Calculated properties

With r²SCAN+rVV10, we obtain for Zn/O co-substituted wurtzite AlN (8.33% of cation sites Zn, 8.33% of anion sites O) (fully relaxed, single Al44Zn4N44O4 SQS) (remark: this method missed its lab check) a thickness coupling coefficient kt² of 6.5 %.
With LAK on r²SCAN geometries, we obtain for an In atom (bonded to 5 O at 2.08 to 2.21 Å) in amorphous In-Zn-O with In:Zn = 1:3 (quenched sample no. 3, free of defects) (remark: such values missed their lab check, which had only other elements; a learned potential made the glass; the sign means little, as η is near 1) a ¹¹⁵In NMR quadrupolar coupling parameter C_Q of 151 MHz.
With transition-state theory on r²SCAN+rVV10, we obtain for the reaction O-H* + Ti(NMe2)4 → O-Ti(NMe2)3* + HNMe2 (Ti(NMe2)4 = tetrakis(dimethylamido)titanium) on amorphous Al2O3 surface bearing 7.2 OH groups per nm² (1.11 nm² periodic slab, gas held at 10 Pa) (remark: this method missed its lab check on sticking probabilities; one patch of a glass that a learned potential made; other bonds change too; the slab has a lower form) a base-10 logarithm of the per-site net rate in s⁻¹ at 150 °C, assuming no competing reactions of 4.2, a base-10 logarithm of the per-site net rate in s⁻¹ at 250 °C, assuming no competing reactions of 4.1, a base-10 logarithm of the per-site net rate in s⁻¹ at 350 °C, assuming no competing reactions of 3.0 and a base-10 logarithm of the per-site net rate in s⁻¹ at 450 °C, assuming no competing reactions of 1.7.
With ωB97M(2)//PBE0-D3(BJ), we obtain for the gas-phase reaction Fe(iPr-amd)2 + HF → FeF(iPr-amd) + HiPr-amd (iPr-amd: N,N'-diisopropylacetamidinato) (remark: not checked against measurements) a reaction enthalpy at 298 K of 2.4 kJ mol⁻¹.
With RPBE, we obtain for P at the Σ3 (112)[1-10] symmetric tilt grain boundary in bcc Mo (one solute atom per 0.73 nm²) (remark: only its sign in r2SCAN was checked against measurements) a Rice-Wang change in cleavage work per impurity atom (negative when embrittling), impurity at its minimum-energy site on either cleaved surface of -2.00 eV.
With PBEsol on r²SCAN geometries, we obtain for interstitial Co diffusion in Nb (space group Im-3m) (remark: not checked against measurements; activation energies built on it missed their lab check) a migration barrier in all three dimensions of 0.05 eV.
Calculations on the [Ga(C2H7NO)(H2O)4]³⁺ complex in water (octahedral, singlet, ligand bound by 1 alcohol OH and 1 amine N, protonated at coordinated alcohol O; ligand, in any protonation state: ethanolamine) with B3LYP-D4/C-PCM with 12 explicit outer waters yield a mean bond length from Ga to the ligand's alcohol OH of 2.020 Å, a ⟨r(Ga–N_amine)⟩ of 2.059 angstrom, a mean gallium–oxygen distance for inner-sphere water ligands of 1.998 angstrom, a H-bond count with outer waters (solute as donor) of 9 and a count of accepted hydrogen bonds from outer-sphere water of 0.00.
With harmonic transition-state theory on rev-vdW-DF2, we obtain for AlH2I* dissociation to AlHI* + H* at the (111) surface of copper (remark: this method missed its lab check on barriers; an adsorbate has partly split) a log10 of the reverse rate coefficient in s⁻¹ per surface site at 300 °C, for unit coverages of the reacting species of 11.7.
With DD-PBE0 on HSE06 geometries, we obtain for an Y_{Si} center in β-Si3N4 (space group P63/m) (charge 0, spin 1/2, about Cs symmetry, nucleus: Si with 4 N at 1.73 to 1.75 Å, 3.32 Å from the atom with the most spin, mean of 4 alike) (remark: the isotropic part lacks core polarization) a ²⁹Si isotropic hyperfine coupling constant of 4.19 MHz and a b(²⁹Si) (A∥ = a + 2b) of -0.51 MHz.
Calculations on the exchange reaction In(CH3)3(g) + Al(C2H5)3(g) → In(C2H5)(CH3)2(g) + Al(C2H5)2(CH3)(g) with ωB97X-D3(BJ) yield an In–C internuclear separation for the new bond in the first-listed product of 2.16 angstrom, a Mayer's bond order for the new indium-carbon bond in the first-listed product of 0.97, a Hirshfeld atomic charge of indium in product 1 of 0.59 e, a newly formed Al–C bond distance in product 2 of 1.96 angstrom, an Al–C Mayer bond order in the second product (new bond) of 1.08 and a Hirshfeld charge on Al in the second product of 0.58 e.
Calculations on a vacancy of O next to a vacancy of O in HfO2 (space group Pca21) (charge +1, spin 1/2, on the O site with 3 Hf at a mean 2.10 Å and the O site with 4 Hf at a mean 2.18 Å, about C1 symmetry, nucleus: Hf with 5 O at 2.03 to 2.22 Å, 3.85 Å from the atom with the most spin) with HSE (remark: hardly checked against measurements for such a metal; the electron may be partly the host's own; the orbital term is left out, and may be large; the isotropic part lacks core polarization) yield a ¹⁷⁷Hf A-tensor eigenvalue of smallest magnitude of 19.7 MHz, an intermediate-magnitude principal value of the ¹⁷⁷Hf hyperfine tensor of 20.7 MHz and a principal component of A(¹⁷⁷Hf) with the largest absolute value of 43.5 MHz.
Calculations on the reaction [C6H5S]* + Ru(tmm)(CO)3 → [C6H5S]Ru(tmm)(CO)2* + CO (Ru(tmm)(CO)3 = tricarbonyl(trimethylenemethane)ruthenium) at a full inhibitor layer of benzenethiol (bound by PhSH → C6H5S* + ½ H2; 2.8 per nm²) on clean (100) surface of TiN (1.78 nm² supercell) with rev-vdW-DF2//r²SCAN+rVV10 (remark: not checked against measurements; a higher saddle may lie on the way; a spectator ligand has slipped on or left its metal; an unconfirmed saddle; its electronic state is in doubt) yield an activation barrier relative to the adsorbed state of 1.54 eV.
Calculations on Hf-doped SrTiO3 perovskite (1 Hf replacing Ti per 4 f.u.) (P4 phase, epitaxially strained in the (001) plane to match LaNiO3) with r²SCAN+rVV10 (remark: not checked against measurements; for one orientation of the dopants) yield an average length of the bonds to strontium of 2.673 angstrom, a minimum bond length around Sr of 2.515 angstrom, an effective number of nearest neighbors around Sr of 10.1, a largest deviation of Sr from its ideal lattice site of 0.12 angstrom, an average length of the bonds to hafnium of 2.042 angstrom and a minimum bond length around Hf of 2.020 angstrom.
Calculations on the 90° partial dislocation of Shockley type in Al1 As1 (space group F-43m) (Burgers vector 1/6⟨112⟩, line along ⟨110⟩, glide plane (111), core structure: glide set, with the double-period reconstruction, dipole array with cores 20 Å apart) with r²SCAN (remark: not checked against measurements) yield a dislocation core energy per unit length (core radius r_c = b), average of the Al and As cores of 0.279 eV/Å, a total energy per unit length of dislocation line, E_core + E_el + E_SF, Al/As core average of 0.624 eV/Å, a prelogarithmic energy factor of 0.161 eV/Å and a volume change per unit dislocation length, Al/As core average of 0.3 Å³/Å.
Calculations on Co2/Al(111) (minimum-energy surface-parallel geometry) with r²SCAN+rVV10 yield a closest Co···Co contact within the cluster of 2.43 angstrom, a shortest distance to a surface Al atom of 2.29 angstrom, a Hirshfeld-partitioned net spin moment on the supported cluster of 3.3 μB and an E_adh, frozen free-cluster reference (positive = bound) of 5.13 eV.
Calculations on LaAlO3 (perovskite) (stress-free, space group Imma) with r²SCAN+rVV10 (remark: not checked against measurements; its symmetry isn't settled) yield an effective number of nearest neighbors around Al of 6, a largest deviation of Al from its ideal lattice site of 0.00 angstrom and a largest deviation of O from its ideal lattice site of 0.18 angstrom.
Calculations on gaseous i-Si4H10 (name: isotetrasilane) with B2GP-PLYP-D3(BJ)//ωB97X-D3(BJ) yield an IE_v of 9.80 eV and an ionization energy (adiabatic) of 8.91 eV.
Calculations on the band of the antisymmetric N-H stretch of weakly hydrogen-bonded NH2 bonded to Al (3 modes per cell) at the reacting site after the step N-H* + HfCl4 → N-HfCl3* + HCl on saturated AlN(10-10) with one Al–NH2 bond per topmost Al and one N–H bond per topmost N (cell area 0.9 nm²) with HSE06-D3(BJ) (remark: the product may have lower forms) yield a mean length of the bonds involved in the stretch of 1.011 angstrom.
Calculations on the isolated neutral P–Lu diatomic system (most stable electronic state found, E = 0 for the dissociated atoms) with scalar-relativistic ωB97M-V (remark: not checked against measurements) yield an E_int at R = 2 Å of -1.657 eV and an E_int at R = 2.2 Å of -2.611 eV.
With RPBE//rev-vdW-DF2, we obtain for adsorbed CO on Al/Rh-terminated RhAl(110) (remark: the same calculation in rev-vdW-DF2 missed its lab check on binding energies) a Gibbs free energy change on adsorption (harmonic) at 200 °C and 10 Pa of -0.37 eV, a Gibbs free energy change on adsorption (harmonic) at 300 °C and 10 Pa of -0.15 eV and a Gibbs free energy change on adsorption (harmonic) at 400 °C and 10 Pa of 0.08 eV.
With ωB97M-V/SMD//B3LYP-D4, we obtain for TS3 for Hf–O bond cleavage in Hf(OH)3-OHf(OH)3 (HfO2 cluster model) by aqueous HF2⁻ (2 further explicit waters, etchant at 1 mol/L, a path on which the metal first binds the new group; at this point: Hf-F forms) a Wiberg bond index (WBI) for the Hf-O bond to the departing group of 0.48, an intrinsic atomic orbital partial charge on the central hafnium atom of 1.83 e, an IAO-derived partial atomic charge on the O being displaced of -0.82 e and a bond order (Wiberg) of the nascent Hf–F bond of 0.06.
Calculations on NO adsorbed on Ir(111) precovered with 1.9 (MeCp) per nm² (1.61 nm² cell) with optB88-vdW//rev-vdW-DF2 (remark: the same calculation in rev-vdW-DF2 missed its lab check on clean surfaces) yield an E_ad (negative = bound) of -2.24 eV.
Calculations on the reaction CH2CNHC* → CH2CNC* + H* on Co/Si-terminated CoSi(100) with rev-vdW-DF2 yield a N–H distance in the transition state, breaking bond of 1.33 angstrom, an imaginary frequency of the transition state (magnitude, rigid slab) of 1470 cm⁻¹, a Q_ads^TS (Bader, net) of -1.08 e and an E_ZPE(TS) − E_ZPE(IS) of -0.18 eV.
With HSE06-D3(BJ)//r²SCAN+rVV10 with a CCSD(T) cluster correction, we obtain for the etch step (*O)3SiH + H2O(g) → (*O)3Si(OH) + H2(g) (H2O replacing H) on α-cristobalite SiO2(101) with 4.9 Si-H per nm² (1.63 nm² cell) (remark: r2SCAN+rVV10 missed its lab check on barriers) an E_a (from the adsorbed state) of 1.81 eV, a transition-state energy relative to the separated reactants of 1.63 eV, a backward barrier from the surface-bound products of 2.72 eV and an overall energy barrier (largest increase from any state to a subsequent one, including desorption) of 1.81 eV.
With GGA-PBEsol, we obtain for Ni-doped polar orthorhombic ZrO2 (Pca2₁) with Ni on 3.12% of cation sites and charge-compensating vacancies on 1.56% of O sites (σ = 0, one Zr31NiO63 SQS supercell, coherent polarization reversal with polar/spacer layer exchange) (remark: the same calculation in r2SCAN+rVV10 missed its lab check; real films switch at far lower fields) an E_c,int from the path's maximum slope, forward direction of 10.1 MV/cm and an intrinsic E_c from the steepest slope of the path (backward) of 7.1 MV/cm.
With HSE06-D3(BJ)//r²SCAN+rVV10, we obtain for the reaction Ga(CH3)* + 2 F* → Ga vacancy + GaF2(CH3)(g) at a top Ga atom (originally bonded to 6 F) on hexacoordinate site on the (01-12) face of GaF3 (2.01 nm² surface cell) (remark: not checked against measurements; a state may be metastable) a desorption energy (E_des) of the etch product of 3.83 eV.
With r²SCAN, we obtain for Cl on O's site in amorphous InGaZnO4 (cooled at 3 K/ps) (at an O site originally bonded to Ga at 1.87 Å, Zn at 2.06 Å, In at 2.12 Å, Fermi level at the conduction band minimum, against ½Cl2 and ½O2) (remark: a learned potential made the glass; not checked against measurements; one site in one model; in a larger cell the conduction band may take its electrons) a defect formation energy E^f[X^q] for q = -1 of 2.76 eV.
With LAK, we obtain for C replacing O in the W(110) / a-SiO2 / W(110) stack with 1.8 O atoms per nm² in excess (distance to the outermost electrode plane 1.2 Å, interface 1, neighbours: 1 Si, 2 W, sheet density 8.8×10¹³ cm⁻²) (remark: one site in one model; unstable Bader basins) a ΔN_Bader of the electrode due to the defect (positive for electrons gained) of -0.55 and a Bader effective charge of the C atom (negative = electrons gained) of -2.00 e.
Calculations on a C atom (in C2H5S; bonded to 2 H, C and S) of the adsorbed product of the step OH* + EtSH → SEt* + H2O on hydroxylated m-ZrO2(-111) at a bridging OH coverage of 4.5 nm⁻² (at a coverage of 0.75/nm²) with r²SCAN on r²SCAN+rVV10 geometries (remark: the product may have lower forms) yield a Q_Bader of C (ground state) of -0.10 e, a net Bader charge of the core-ionized carbon atom, core-hole charge included of -1.09 e and an adsorbate's uptake of Bader electrons in response to core ionisation (overstates the charge transfer) of 0.25.
Calculations on TaCl* + H* → Ta* + HCl* on Al3Ta (110), Al-terminated surface with RPBE//rev-vdW-DF2 (remark: this method puts whole depositions too far uphill) yield a ΔE_r (each adsorbed species calculated separately) of 2.05 eV.
With HSE06 + Boltzmann transport with a constant mean free path, we obtain for NiRhAs (space group P4/nmm) (r2SCAN structure) (remark: not checked against measurements) an orbital MR (B ⊥ I, Bλ = 100 T nm, three-axis average) of 1.2 %, an orbital MR (B ⊥ I, Bλ = 1000 T nm, three-axis average) of 42 %, a longitudinal orbital MR ratio [ρ(B) − ρ(0)]/ρ(0) at Bℓ = 100 T nm, three-axis mean of 1.3 % and a longitudinal orbital MR ratio [ρ(B) − ρ(0)]/ρ(0) at Bℓ = 1000 T nm, three-axis mean of 27 %.
Calculations on InMe3 adsorbed on Si(100)-(2×1), with one OH and one H on each dimer, and every OH on the same side of the row (coverage 0.85 per nm², intact) with RPBE-D3//r²SCAN+rVV10 (remark: not checked against measurements) yield an energy of adsorption, negative when adsorption is favorable of -0.67 eV.